Q: What does DFT-LDA give for CoIrSrO6(11-20) surface in P312, #149 (d_slab = 10.1 Å) (remark: doubtful: it includes the strain energy of another functional's geometry)?
A: The surface energy is 1.35 J/m².

Task: estimate the GGA-PBEsol result for Pt8Ti(100) surface in I4/mmm, #139 (d_slab = 4.1 Å).
Answer: surface energy 2.58 J/m²

Q: What does DFT-LDA give for Ga6ScY2(10-10) surface in P6/mmm, #191 (d_slab = 6.3 Å) (remark: doubtful: it includes the strain energy of another functional's geometry)?
A: The surface energy is 1.42 J/m².

Q: What does MACE-MPA-0 (machine-learned potential) give for CuYO3(100) surface in Pnma, #62 (d_slab = 6.2 Å)?
A: The surface energy is 0.91 J/m².

Task: estimate the DFT-LDA result for ZnPt2Fe(110) surface in P4/mmm, #123 (d_slab = 9.8 Å) (remark: doubtful: it includes the strain energy of another functional's geometry).
Answer: surface energy 2.37 J/m²

Task: estimate the GGA-PBEsol result for the (10-10) surface of Y2MnGa3 in P63/mmc (4.8 Å film).
Answer: surface energy 1.23 J/m²

Task: estimate the r²SCAN result for Mn5Nb4Zr(110) surface in P4/mmm, #123 (d_slab = 8.6 Å) (remark: doubtful).
Answer: surface energy 2.10 J/m²

Task: estimate the r²SCAN+SOC result for Pt2RhTi3(101) surface in P4/mmm, #123 (d_slab = 10.9 Å) (remark: doubtful: it includes the strain energy of another functional's geometry).
Answer: surface energy 2.28 J/m²

Q: What does HSE give for Hg2Cd2MgSe5(100) surface in I-4m2, #119 (d_slab = 4.3 Å) (remark: doubtful: it includes the strain energy of another functional's geometry)?
A: The surface energy is 0.22 J/m².

Q: What does HISS give for LiRbBr2(100) surface in P4/nmm, #129 (d_slab = 10.0 Å) (remark: doubtful: it includes the strain energy of another functional's geometry)?
A: The surface energy is 0.15 J/m².

Q: What does DFT-LDA give for Al5Ti(010) surface in Cmmm, #65 (d_slab = 12.5 Å) (remark: doubtful: it includes the strain energy of another functional's geometry)?
A: The surface energy is 1.09 J/m².

Task: estimate the r²SCAN result for CuRhIrBa(11-20) surface in R3m, #160 (d_slab = 6.5 Å) (remark: doubtful).
Answer: surface energy 1.42 J/m²